{"formula": "free-standing (100) slab of polar orthorhombic (Pca21) ZrO2 with 6 cation layers", "case": "polar axis along c, 1 H2O adsorbed on each surface per 26 Å² cell", "xc": "r²SCAN+rVV10", "remark": "not checked against measurements", "CN_eff (cation layer 1 from the surface, two-face average)": 6.1, "CN_eff (cation layer 2 from the surface, two-face average)": 6.6, "CN_eff (cation layer 3 from the surface, two-face average)": 6.7}
{"formula": "free-standing (001) slab of polar orthorhombic (Pca21) HfO2 with 6 cation layers", "case": "polar axis c, with 1 × (O²⁻ added on the positive face and O²⁻ taken off on the negative face) per 26 Å² cell, faces named by its polarization as cut", "xc": "r²SCAN+rVV10", "remark": "not checked against measurements; the film left that phase as it relaxed, and what it became depends on the search", "ECN of cation layer 1 from the P+ surface": 4.9, "ECN of cation layer 2 from the P+ surface": 6.4, "ECN of cation layer 3 from the P+ surface": 6.6, "ECN of cation layer 4 from the P+ surface": 6.6, "ECN of cation layer 5 from the P+ surface": 6.4, "ECN of cation layer 6 from the P+ surface": 4.9}
{"formula": "unsupported 6-cation-layer slab model of the (10-10) surface of α-Al2O3 (corundum, R-3c)", "case": "pristine surface, indexed using lattice parameters 4.8, 4.8 and 13.0 Å", "xc": "r²SCAN+rVV10", "remark": "not checked against measurements", "CN_eff (cation layer 1 from the surface, two-face average)": 3.9, "CN_eff (cation layer 2 from the surface, two-face average)": 5.1, "CN_eff (cation layer 3 from the surface, two-face average)": 5.4}
{"formula": "free-standing (111) slab of polar orthorhombic (Pca21) Hf0.5Zr0.5O2 with 5 cation layers", "case": "1 O²⁻ per 91 Å² in excess on the positive surface with an equal deficit on the negative surface, 1×2 cell, Hf and Zr occupying alternate planes, polar along c", "xc": "r²SCAN+rVV10", "remark": "not checked against measurements", "ECN of cation layer 1 from the P+ surface": 5.5, "ECN of cation layer 2 from the P+ surface": 6.5, "ECN of cation layer 3 from the P+ surface": 6.8, "ECN of cation layer 4 from the P+ surface": 6.7, "ECN of cation layer 5 from the P+ surface": 5.6}